Computed values

ZB gallium monoarsenide, B–Mg defect pair (BGa–MgGa), charge -1, atom: As with 1 B at 2.13 Å, 2 Ga at 2.46 Å and 1 Mg at 2.56 Å, 2.1 Å from the defect by r²SCAN => QTAIM atomic charge of As in the ground state -0.80 e, Δq<sub>Bader</sub>(As) relative to the pristine bulk -0.13 e